DFT-HSE06 predicts that TaWCo3Al3 in Pmm2 has an average DOS within approximately ±0.2 eV of the Fermi level of 0.284 states/eV per atom, a spin polarization around the Fermi energy of 20.43 % and a largest on-site spin moment of 1.978 μ_B.
r2SCAN+rVV10 gives FeRuPt4Ni4 in P4mm an average DOS within approximately ±0.2 eV of the Fermi level of 0.945 states/eV per atom, a spin polarization around the Fermi energy of -38.88 % and a largest on-site spin moment of 3.176 μ_B.
DFT-PBEsol predicts that Ru2CoSn in F-43m (on the lattice of Fe2CoSn) has an average DOS within approximately ±0.2 eV of the Fermi level of 1.425 states/eV per atom, a mean Fermi speed of 1.871 10⁵ m/s and a largest on-site spin moment of 1.230 μ_B.
MS-PBEl gives TaPd in P4/nmm an average DOS within approximately ±0.2 eV of the Fermi level of 0.502 states/eV per atom and a mean Fermi speed of 4.783 10⁵ m/s.
DFT (LDA) predicts that CoSnO3 in R-3 (-3% uniaxial strain along [0001]) has an average DOS within approximately ±0.2 eV of the Fermi level of 0.904 states/eV per atom, a spin polarization around the Fermi energy of -99.71 % and a largest on-site spin moment of 2.540 μ_B.
DFT-HSE06 gives YbScRh2Te2 in P-4m2 (+0.5% biaxial strain in the (001) plane) an average DOS within approximately ±0.2 eV of the Fermi level of 0.379 states/eV per atom.
EV93 predicts that GdNiPb2 in P4/nmm has an average DOS within approximately ±0.2 eV of the Fermi level of 0.682 states/eV per atom, a spin polarization around the Fermi energy of -12.09 % and a largest on-site spin moment of 6.794 μ_B.
r2SCAN-L predicts that Zr4AlCdC2 in P-6m2 has an average DOS within approximately ±0.2 eV of the Fermi level of 0.547 states/eV per atom.
rVV10 gives Au2BiSe in R-3m an average DOS within approximately ±0.2 eV of the Fermi level of 0.431 states/eV per atom and a mean Fermi speed of 7.989 10⁵ m/s.
DFT-r2SCAN predicts that SnHgZnTe3 in I4mm (at 1 GPa) has an average DOS within approximately ±0.2 eV of the Fermi level of 0.329 states/eV per atom.
r2SCAN+SOC gives Hf3VMoC5 in Cm (on the lattice of Ti3VMoC5) an average DOS within approximately ±0.2 eV of the Fermi level of 0.260 states/eV per atom.
DFT-r2SCAN predicts that 1T-PtSe2 (+2.25% biaxial strain in the (0001) plane, other dimensions held) has an average DOS within approximately ±0.2 eV of the Fermi level of 0.150 states/eV per atom and a mean Fermi speed of 3.390 10⁵ m/s.
WC gives CaZn2Bi2 in P-3m1 an average DOS within approximately ±0.2 eV of the Fermi level of 0.076 states/eV per atom.
DFT-PBEsol predicts that CoNiCu4Al4 in Cm has an average DOS within approximately ±0.2 eV of the Fermi level of 0.543 states/eV per atom.
DFT (LDA) gives Ta3CrAl2C2 in P3m1 (+2% biaxial strain in the (0001) plane) an average DOS within approximately ±0.2 eV of the Fermi level of 0.431 states/eV per atom, an energy difference ΔE with respect to the unstrained lattice of 11.60 meV atom⁻¹ and a mean in-plane stress σ∥ (positive = tensile) of 6.577 GPa.
DFT-r2SCAN predicts that Mn6ZnSnN2 in P4/mmm (+1% uniaxial strain along [100]) has an average DOS within approximately ±0.2 eV of the Fermi level of 0.497 states/eV per atom, a spin polarization around the Fermi energy of -47.29 %, a largest on-site spin moment of 3.531 μ_B, an energy difference ΔE with respect to the unstrained lattice of 0.724 meV atom⁻¹ and a uniaxial stress (+ tensile, − compressive) of 1.689 GPa.
DFT-PBEsol gives SrPtSn3 in I4mm (on the lattice of SrPtGe3) an average DOS within approximately ±0.2 eV of the Fermi level of 0.268 states/eV per atom.
DFT-HSE06 predicts that CuIn2Bi in R3m has an average DOS within approximately ±0.2 eV of the Fermi level of 0.361 states/eV per atom and a mean Fermi speed of 10.22 10⁵ m/s.
AM05 gives La2OsRhSi4 in Amm2 an average DOS within approximately ±0.2 eV of the Fermi level of 0.451 states/eV per atom.
vdW-DF-cx predicts that CoCu3Pt4 in P4/mmm has an average DOS within approximately ±0.2 eV of the Fermi level of 0.846 states/eV per atom, a spin polarization around the Fermi energy of -25.97 % and a largest on-site spin moment of 1.948 μ_B.
BEEF-vdW predicts that Hf2MnNi2 in Immm has an average DOS within approximately ±0.2 eV of the Fermi level of 1.072 states/eV per atom, a spin polarization around the Fermi energy of -12.19 % and a largest on-site spin moment of 2.907 μ_B.
MS-PBEl predicts that RaFe2Bi2 in I4/mmm has an average DOS within approximately ±0.2 eV of the Fermi level of 0.609 states/eV per atom, a spin polarization around the Fermi energy of -20.79 % and a largest on-site spin moment of 2.697 μ_B.
DFT-r2SCAN gives CoPt6Sn in P4/mmm (+2% biaxial strain in the (001) plane) an average DOS within approximately ±0.2 eV of the Fermi level of 0.708 states/eV per atom, a spin polarization around the Fermi energy of -12.03 %, a largest on-site spin moment of 2.431 μ_B, an energy difference ΔE with respect to the unstrained lattice of 9.117 meV atom⁻¹ and a mean in-plane stress σ∥ (positive = tensile) of 4.435 GPa.
SCAN predicts that ordered Cd0.5Zn0.5Pd in Fm-3m has an average DOS within approximately ±0.2 eV of the Fermi level of 0.387 states/eV per atom and a mean Fermi speed of 8.359 10⁵ m/s.
DFT-PBEsol gives FeTi2Si2 in P4/mbm an average DOS within approximately ±0.2 eV of the Fermi level of 0.619 states/eV per atom, a spin polarization around the Fermi energy of -11.34 % and a largest on-site spin moment of 0.910 μ_B.
DFT-r2SCAN predicts that TiNbNi2Zn2 in P-3m1 (-0.75% biaxial strain in the (0001) plane) has an average DOS within approximately ±0.2 eV of the Fermi level of 0.450 states/eV per atom, an energy difference ΔE with respect to the unstrained lattice of 1.969 meV atom⁻¹ and a mean in-plane stress σ∥ (positive = tensile) of -2.804 GPa.
DFT-PBEsol predicts that VFe2Ni3 in P4/mmm (+2.4% biaxial strain in the (001) plane) has an average DOS within approximately ±0.2 eV of the Fermi level of 0.832 states/eV per atom, a spin polarization around the Fermi energy of -20.38 %, a largest on-site spin moment of 2.558 μ_B and a mean in-plane stress σ∥ (positive = tensile) of 6.405 GPa.
r2SCAN+D3(BJ) gives VNb2S3Se3 in P3m1 (on the lattice of TaNb2S3Se3) an average DOS within approximately ±0.2 eV of the Fermi level of 0.607 states/eV per atom, a spin polarization around the Fermi energy of 30.18 % and a largest on-site spin moment of 1.352 μ_B.
DFT-PBEsol gives Sr2Fe4GeP3 in Amm2 (+1.5% shear strain between [100] and [010]) an average DOS within approximately ±0.2 eV of the Fermi level of 0.534 states/eV per atom, an energy difference ΔE with respect to the unstrained lattice of 0.925 meV atom⁻¹ and a shear stress of 1.238 GPa.
SOGGA gives YZnIn in C2/m an average DOS within approximately ±0.2 eV of the Fermi level of 0.705 states/eV per atom.
DFT-PBEsol gives HfNbLiCuSn4 in Pmm2 an average DOS within approximately ±0.2 eV of the Fermi level of 0.252 states/eV per atom.
r2SCAN+rVV10 predicts that ordered Sc2P0.5As0.5Bi in P2/m has an average DOS within approximately ±0.2 eV of the Fermi level of 0.213 states/eV per atom.